{"formula": "cubic BaSrIn(110)", "sg": "F-43m, no. 216", "case": "11.5 Å thick", "xc": "HSE03", "density of states within about 0.2 eV of the Fermi level [states/eV per atom]": 1.418}
{"formula": "hexagonal scandium monoantimonide (ScSb)", "sg": "P6_3/mmc, no. 194", "xc": "r²SCAN+SOC", "density of states within about 0.2 eV of the Fermi level [states/eV per atom]": 0.173}
{"formula": "HfTi2V2N5", "sg": "I4/mmm", "case": "(110) surface, 8.5 Å film", "xc": "HSE06", "density of states within about 0.2 eV of the Fermi level [states/eV per atom]": 0.362}
{"formula": "tetragonal Ir5ZnAl4", "sg": "P4/mmm, no. 123", "xc": "r²SCAN+D3(BJ)", "density of states within about 0.2 eV of the Fermi level [states/eV per atom]": 0.118}
{"formula": "monoclinic La3Cu2Zn7(100)", "sg": "C2/m, no. 12", "case": "4.4 Å thick", "xc": "r2SCAN", "density of states within about 0.2 eV of the Fermi level [states/eV per atom]": 0.936}
{"formula": "HfAuN", "case": "thin film exposing the (010) face, ca. 10 Å thick, in the ordered crystal's own setting, outermost Au sites occupied by Cu", "xc": "optB88-vdW", "remark": "doubtful", "density of states within about 0.2 eV of the Fermi level [states/eV per atom]": 0.338}
{"formula": "orthorhombic YNiGe3(100)", "sg": "Cmmm, no. 65", "case": "6.1 Å thick", "xc": "HSE06", "density of states within about 0.2 eV of the Fermi level [states/eV per atom]": 0.403}
{"formula": "tetragonal Zr8Au(100)", "sg": "I4/mmm, no. 139", "case": "14.3 Å thick", "xc": "BEEF-vdW", "density of states within about 0.2 eV of the Fermi level [states/eV per atom]": 1.343}
{"formula": "LaPd4Sn2", "sg": "P42/mnm", "case": "(100) surface, 12.0 Å film", "xc": "PBEsol", "density of states within about 0.2 eV of the Fermi level [states/eV per atom]": 0.531}
{"formula": "tetragonal RhAg2Zn5(100)", "sg": "I4/mmm, no. 139", "case": "3.9 Å thick", "xc": "r2SCAN", "remark": "doubtful", "density of states within about 0.2 eV of the Fermi level [states/eV per atom]": 0.303}
{"formula": "MgPtCuIn", "sg": "F-43m", "case": "(110) surface, 4.5 Å film", "xc": "r²SCAN+SOC", "density of states within about 0.2 eV of the Fermi level [states/eV per atom]": 0.490}
{"formula": "YCuP", "case": "thin film exposing the (11-20) face, thickness t ≈ 8 Å (ordered-cell indices)", "xc": "r2SCAN", "density of states within about 0.2 eV of the Fermi level [states/eV per atom]": 0.673}
{"formula": "orthorhombic TiV2Si6(001)", "sg": "C222, no. 21", "case": "12.8 Å thick", "xc": "HSE06", "density of states within about 0.2 eV of the Fermi level [states/eV per atom]": 0.383}
{"formula": "hexagonal MgCu2In", "sg": "P6_3/mmc, no. 194", "xc": "r²SCAN+D3(BJ)-ATM", "density of states within about 0.2 eV of the Fermi level [states/eV per atom]": 0.274}
{"formula": "L12 TiRh3(111)", "case": "8.8 Å thick", "xc": "HSEsol", "density of states within about 0.2 eV of the Fermi level [states/eV per atom]": 0.693}
{"formula": "hexagonal NbNi3(10-10)", "sg": "P6_3/mmc, no. 194", "case": "8.8 Å thick", "xc": "LDA", "density of states within about 0.2 eV of the Fermi level [states/eV per atom]": 0.529}
{"formula": "tetragonal YIr4Ga6(001)", "sg": "I-42m, no. 121", "case": "13.8 Å thick", "xc": "LDA", "density of states within about 0.2 eV of the Fermi level [states/eV per atom]": 0.542}
{"formula": "rhombohedral CoPt2Ni", "sg": "R-3m, no. 166", "xc": "r²SCAN-L", "density of states within about 0.2 eV of the Fermi level [states/eV per atom]": 1.134, "mean Fermi velocity [10⁵ m/s]": 3.439, "spin polarisation near the Fermi level [%]": -67.07, "largest spin moment on one atom [μB]": 1.958}
{"formula": "tetragonal MgEr2(001)", "sg": "I4/mmm, no. 139", "case": "6.6 Å thick", "xc": "PBEsol+SOC", "density of states within about 0.2 eV of the Fermi level [states/eV per atom]": 5.298, "largest spin moment on one atom [μB]": 2.171, "largest orbital moment on one atom, in size [μB]": 3.251}
{"formula": "CaAu2GaAl", "case": "(100) film, about 8 Å thick", "xc": "r2SCAN", "density of states within about 0.2 eV of the Fermi level [states/eV per atom]": 0.541}
{"formula": "tetragonal Zr5TaZn4", "sg": "P4/mmm, no. 123", "xc": "PBEsol", "density of states within about 0.2 eV of the Fermi level [states/eV per atom]": 0.691, "shear modulus (Hill average) [GPa]": 36.28, "Young's modulus (Hill average) [GPa]": 98.82, "elastic constant C11 [GPa]": 140.4, "elastic constant C12 [GPa]": 122.7, "elastic constant C13 [GPa]": 102.8}
{"formula": "monoclinic Pd3Ag2Sn(001)", "sg": "P2/m, no. 10", "case": "20.8 Å thick", "xc": "r²SCAN+SOC", "density of states within about 0.2 eV of the Fermi level [states/eV per atom]": 0.322}
{"formula": "Au6Ag2In", "sg": "C2/m", "xc": "OFR2", "remark": "doubtful", "density of states within about 0.2 eV of the Fermi level [states/eV per atom]": 0.251}
{"formula": "orthorhombic Ba3Pd2Ga2(100)", "sg": "Immm, no. 71", "case": "6.5 Å thick", "xc": "r²SCAN+SOC", "density of states within about 0.2 eV of the Fermi level [states/eV per atom]": 0.732}